Simulation summary

GaF$_3$(01-12) with one added GaF$_3$ unit, added Ga atom (originally bonded to 6 F) carrying 1 TMEDA (TMEDA = tetramethylethylenediamine), 2.01 nm² cell; r²SCAN+rVV10; Bader partial charge on the gallium atom: 2.01 e; net Bader charge of all ligands: 0.45 e; outward atomic displacement of Ga: 0.83 Å; minimum bond length of the Ga atom to the surface: 1.87 Å; number of remaining Ga–surface bonds: 2
InP(110) surface without adsorbates, neutral Ga atom on In's site, 1.47 nm² cell; r²SCAN+rVV10; Bader atomic charge of Ga in layer 1: 0.82 e; QTAIM charge of the Ga atom in the second atomic layer: 0.90 e; net atomic charge of Ga from Bader analysis, third layer: 0.92 e; Bader charge of Ga in layer 4: 0.93 e; q$_{Bader}$(Ga), sixth atomic layer: 0.93 e